First-principles data

At the ωB97X-D3(BJ) level, gaseous SnClI3⁺ (doublet, cation of: chlorotriiodotin) shows a lowest Hirshfeld spin population among the iodine atoms of -0.01 and a maximum Hirshfeld spin population on a single I atom of 0.50.